Q: What does BLYP give for Ga4BAs4Sb (space group R3m, No. 160)?
A: The N(E) within ~0.2 eV of EF is 0.047 states/eV per atom.

Q: What does r2SCAN give for TaVSi (space group P4/nmm, No. 129)?
A: The N(E) within ~0.2 eV of EF is 0.510 states/eV per atom, the Voigt–Reuss–Hill shear modulus is 65.13 GPa, the Young's modulus (Voigt–Reuss–Hill average) is 177.7 GPa, the C11 is 260.3 GPa, the C12 is 257.0 GPa and the C13 is 122.4 GPa.

Q: What does WC give for NbMoN2 (space group R-3m, No. 166) (under an applied pressure of 12 GPa)?
A: The N(E) within ~0.2 eV of EF is 0.646 states/eV per atom and the mean Fermi velocity ⟨vF⟩ is 5.476 10⁵ m/s.

Q: What does HSE06 give for U2PN2 (space group I4/mmm, No. 139)?
A: The N(E) within ~0.2 eV of EF is 0.378 states/eV per atom and the spin polarisation near the Fermi level is 95.15 %.

Task: estimate the HSE06 result for LaIr2Zn2 (space group I4/mmm, No. 139) (shear strain of +3.6% between the [100] and [001] directions).
Answer: N(E) within ~0.2 eV of EF 0.313 states/eV per atom, elastic strain energy 1.694 meV/atom and shearing stress (τ) 0.771 GPa

Q: What does GFN1-xTB (tight binding) give for PtNb2S6 (space group C2/m, No. 12) (biaxially strained by -2.4% in the (001) plane)?
A: The N(E) within ~0.2 eV of EF is 0.264 states/eV per atom.

Task: estimate the HISS+SOC result for ZrAgGa (space group P6_3/mmc, No. 194).
Answer: N(E) within ~0.2 eV of EF 0.619 states/eV per atom

Q: What does PBEsol give for CaCoNi2Ga4 (space group R-3m) (+0.75% biaxial strain in the (10-10) plane)?
A: The N(E) within ~0.2 eV of EF is 0.539 states/eV per atom, the elastic strain energy is 0.519 meV/atom and the avg. in-plane stress (+ = tension) is 0.958 GPa.

Task: estimate the mBEEF result for TaCu3 (space group Fm-3m, No. 225).
Answer: N(E) within ~0.2 eV of EF 0.344 states/eV per atom and mean Fermi velocity ⟨vF⟩ 4.697 10⁵ m/s

Task: estimate the r2SCAN+rVV10 result for V2S3Se (space group P3m1, No. 156) (same cell size and shape as Cr2S3Se).
Answer: N(E) within ~0.2 eV of EF 0.181 states/eV per atom, spin polarisation near the Fermi level -37.08 % and maximum site-projected spin moment 0.927 μ_B

Task: estimate the LDA result for HfTiMoS6 (space group R3, No. 146).
Answer: N(E) within ~0.2 eV of EF 0.591 states/eV per atom and maximum site-projected spin moment 0.000 μ_B

Task: estimate the BEEF-vdW result for La4Ag3Au (space group P4/mmm) (at 1 GPa).
Answer: N(E) within ~0.2 eV of EF 1.169 states/eV per atom